DFT results

amorphous In-Zn mixed oxide with a molar In-to-Zn ratio of 5:1, O atom (of those within 4 Å) whose 1s level changes most at an O vacancy (charge +2)
functional: LAK with a full core hole on r2SCAN geometries
remark: such values missed their lab check; a learned potential made the glass; some sites aren't minima in HSE06; some sites include a lasting rearrangement of the glass
site-averaged oxygen K-edge X-ray absorption centroid shift (34 sites, each referenced to the same atom without the defect): -0.09 eV
O K-edge XANES centroid shift vs. the same atom without the defect (min of 34 sites): -0.79 eV
shift in the center of gravity of the O K-edge absorption spectrum relative to the same atom in the defect-free structure, highest value among 34 sites: 0.75 eV
1σ(ΔE_centroid) for O K-edge absorption over 34 sites: 0.34 eV
O K-edge absorption centroid shift relative to the same atom without the defect, averaged over the 4 sites coordinated by 2 In and 1 Zn: -0.09 eV
centroid shift of the O K-edge X-ray absorption, same atom with versus without the defect, mean over 7 sites bonded to 3 In: 0.04 eV